Ir<sub>5</sub>Pd (P-3m1, no. 164), (10-10) surface plane, 9.4 Å thick film by DFT (r2SCAN) => mean nearest-neighbor separation 2.646 angstrom, extent of the slab's atomic coordinates along the surface normal 8.344 angstrom, shortest nearest-neighbor distance 2.605 angstrom
Si<sub>4</sub>CGe<sub>3</sub> (P3m1, no. 156), (11-20) surface plane, 7.4 Å thick film by DFT (r2SCAN) => mean nearest-neighbor separation 2.179 angstrom, extent of the slab's atomic coordinates along the surface normal 6.610 angstrom, shortest nearest-neighbor distance 1.789 angstrom
BeZnTe<sub>2</sub> (Cm, no. 8), (010) surface plane, 6.2 Å thick film by hybrid DFT (HSE06) => mean nearest-neighbor separation 2.454 angstrom, extent of the slab's atomic coordinates along the surface normal 4.592 angstrom, shortest nearest-neighbor distance 2.368 angstrom
HfNiGe<sub>2</sub> (P4/nmm, no. 129), (100) surface plane, 5.7 Å thick film by DFT (PBEsol) => mean nearest-neighbor separation 2.521 angstrom, extent of the slab's atomic coordinates along the surface normal 4.112 angstrom, shortest nearest-neighbor distance 2.308 angstrom